Simulation summary

When Bi2FeO(SeO3)2Cl3 (P21/m, monoclinic) is calculated with r2SCAN+U+rVV10, the mean Bader charge (Bi) is 1.97 e, the mean Bader charge (Fe) is 1.96 e, the mean Bader charge (Se) is 2.11 e, the mean Bader charge (Cl) is -0.64 e and the mean Bader charge (O) is -1.17 e.

When ZrRhIr (P63/mmc) is calculated with r2SCAN, the mean Bader charge (Zr) is 1.77 e, the mean Bader charge (Rh) is -0.81 e and the mean Bader charge (Ir) is -0.95 e.

When Ba2AuP3 (P21/c, monoclinic) is calculated with r2SCAN+rVV10, the mean Bader charge (Ba) is 1.35 e, the mean Bader charge (Au) is -0.54 e and the mean Bader charge (P) is -0.72 e.

When Pd5In3 (Pbam, orthorhombic) is calculated with r2SCAN, the mean Bader charge (Pd) is -0.43 e and the mean Bader charge (In) is 0.71 e.

When TiPdCu4 (F-43m, cubic) is calculated with r2SCAN, the mean Bader charge (Ti) is 1.51 e, the mean Bader charge (Pd) is -0.64 e and the mean Bader charge (Cu) is -0.22 e.

When Ga2Sn (Fd-3m) is calculated with r2SCAN, the mean Bader charge (Ga) is -0.06 e and the mean Bader charge (Sn) is 0.13 e.

We ran r2SCAN on Fe4CoSiB2 (I4/mcm) and found that its mean Bader charge (Fe) is 0.34 e, its mean Bader charge (Co) is 0.10 e, its mean Bader charge (Si) is -0.27 e and its mean Bader charge (B) is -0.60 e.

We ran r2SCAN+rVV10 on C24H26N4S2 (P-1, triclinic) and found that its mean Bader charge (C) is 0.16 e, its mean Bader charge (H) is 0.02 e, its mean Bader charge (N) is -1.27 e and its mean Bader charge (S) is 0.29 e.

When AgZnF3 (Cmcm, orthorhombic) is calculated with r2SCAN, the mean Bader charge (Ag) is 0.79 e, the mean Bader charge (Zn) is 1.52 e and the mean Bader charge (F) is -0.77 e.

When YFe2Al10 (Cmcm, orthorhombic) is calculated with r2SCAN, the mean Bader charge (Y) is 1.55 e, the mean Bader charge (Fe) is -3.68 e and the mean Bader charge (Al) is 0.58 e.

We ran r2SCAN+rVV10 on PdPtSe4 (P2/m, monoclinic) and found that its mean Bader charge (Pd) is 0.28 e, its mean Bader charge (Pt) is 0.15 e and its mean Bader charge (Se) is -0.11 e.

We ran r2SCAN on Na3VS4 (P-421c) and found that its mean Bader charge (Na) is 0.87 e, its mean Bader charge (V) is 1.62 e and its mean Bader charge (S) is -1.06 e.

When TaGa (Cmcm, orthorhombic) is calculated with r2SCAN, the mean Bader charge (Ta) is 0.85 e and the mean Bader charge (Ga) is -0.85 e.

When ZrVO4 (P2/c, monoclinic) is calculated with r2SCAN+U, the mean Bader charge (Zr) is 2.71 e, the mean Bader charge (V) is 2.21 e and the mean Bader charge (O) is -1.23 e.

We ran r2SCAN on Sr2CaZn3 (P4/mmm, tetragonal) and found that its mean Bader charge (Sr) is 1.23 e, its mean Bader charge (Ca) is 1.29 e and its mean Bader charge (Zn) is -1.25 e.

When Sc4RhCu3 (Pmmm, orthorhombic) is calculated with r2SCAN, the mean Bader charge (Sc) is 1.52 e, the mean Bader charge (Rh) is -1.87 e and the mean Bader charge (Cu) is -1.40 e.

We ran r2SCAN on hexagonal RbMgF3 and found that its mean Bader charge (Rb) is 0.90 e, its mean Bader charge (Mg) is 1.79 e and its mean Bader charge (F) is -0.90 e.

We ran r2SCAN+rVV10 on NaBa2O (Cmme, orthorhombic) and found that its mean Bader charge (Na) is -0.63 e, its mean Bader charge (Ba) is 1.05 e and its mean Bader charge (O) is -1.47 e.

We ran r2SCAN on BaPt(PO4)2 (C2/m, monoclinic) and found that its mean Bader charge (Ba) is 1.72 e, its mean Bader charge (Pt) is 1.84 e, its mean Bader charge (P) is 3.86 e and its mean Bader charge (O) is -1.41 e.

When YAgSnTe3 (P21/m) is calculated with r2SCAN+rVV10, the mean Bader charge (Ag) is 0.03 e, the mean Bader charge (Y) is 1.82 e, the mean Bader charge (Sn) is 0.83 e and the mean Bader charge (Te) is -0.90 e.

We ran r2SCAN on Ni8Rh2Ge (C2/m, monoclinic) and found that its mean Bader charge (Ni) is 0.04 e, its mean Bader charge (Rh) is -0.25 e and its mean Bader charge (Ge) is 0.17 e.

We ran r2SCAN+rVV10 on PtSe2Cl2 (C2/m, monoclinic) and found that its mean Bader charge (Pt) is 0.46 e, its mean Bader charge (Se) is 0.18 e and its mean Bader charge (Cl) is -0.41 e.

We ran r2SCAN on MnPt5Si (P4/mmm, tetragonal) and found that its mean Bader charge (Mn) is 1.14 e, its mean Bader charge (Pt) is -0.56 e and its mean Bader charge (Si) is 1.65 e.

When Ca2CoTe4O10Cl2 (P-1) is calculated with r2SCAN+U, the mean Bader charge (Ca) is 1.66 e, the mean Bader charge (Co) is 1.37 e, the mean Bader charge (Te) is 2.35 e, the mean Bader charge (Cl) is -0.74 e and the mean Bader charge (O) is -1.26 e.

We ran r2SCAN on Sr2Au3InAl4 (P-4m2, tetragonal) and found that its mean Bader charge (Sr) is 1.39 e, its mean Bader charge (Au) is -2.46 e, its mean Bader charge (In) is -0.63 e and its mean Bader charge (Al) is 1.31 e.

When C4H20Cl4CoN2O4 (P-1, triclinic) is calculated with r2SCAN+U+rVV10, the mean Bader charge (N) is -1.13 e, the mean Bader charge (H) is 0.36 e, the mean Bader charge (Co) is 1.43 e, the mean Bader charge (C) is 0.38 e, the mean Bader charge (O) is -1.22 e and the mean Bader charge (Cl) is -0.75 e.

We ran r2SCAN+rVV10 on FrLaHgS3 (Cmcm) and found that its mean Bader charge (Fr) is 0.84 e, its mean Bader charge (La) is 1.92 e, its mean Bader charge (Hg) is 0.39 e and its mean Bader charge (S) is -1.05 e.

We ran r2SCAN on HfMn2Pd8 (C2/m, monoclinic) and found that its mean Bader charge (Hf) is 1.87 e, its mean Bader charge (Mn) is 0.88 e and its mean Bader charge (Pd) is -0.45 e.

When Na4Ce3PaTe8 (R-3m) is calculated with r2SCAN+rVV10, the mean Bader charge (Na) is 0.86 e, the mean Bader charge (Ce) is 1.68 e, the mean Bader charge (Pa) is 1.85 e and the mean Bader charge (Te) is -1.29 e.

We ran r2SCAN on La3Pt2Si4 (C2/m, monoclinic) and found that its mean Bader charge (La) is 1.61 e, its mean Bader charge (Pt) is -1.80 e and its mean Bader charge (Si) is -0.31 e.

When β-NaHSO4 is calculated with r2SCAN, the mean Bader charge (Na) is 0.91 e, the mean Bader charge (H) is 0.66 e, the mean Bader charge (S) is 4.05 e and the mean Bader charge (O) is -1.40 e.

When LaAu2ZnAl2 (P-3m1, trigonal) is calculated with r2SCAN, the mean Bader charge (La) is 1.60 e, the mean Bader charge (Au) is -2.36 e, the mean Bader charge (Zn) is 0.14 e and the mean Bader charge (Al) is 1.49 e.